Crystal & Symmetry & Case & Functional & Result & experiment \\
\hline
yttrium orthovanadate & No. 141 & - & r2SCAN+rVV10 & mass density 4.28 g/cm³; energy relative to competing phases -194 meV atom⁻¹; E_coh 6.78 eV per atom & density = 4.25 g/cm³ (zircon type, synthetic) \\
Li3Zr6N2 & No. 164 & spin polarization neglected & r2SCAN meta-GGA & mass density 4.64 g/cm³; E_coh 4.92 eV per atom; electronic DOS g(EF) 0.747 per eV per atom & - \\
K2CaTiO4 & Pbcm & - & r2SCAN+rVV10 & heat of formation -2.8 eV per atom & - \\
Ca4NiHf3O12 & P-1 & - & HSE06 hybrid DFT & theoretical lowest direct bandgap 2.30 eV & - \\